Calculated properties

Formula, Space group, Functional, Density of states at the Fermi energy [per eV per atom]
Pt2Sc, "Pnma, orthorhombic", r2SCAN, 0.34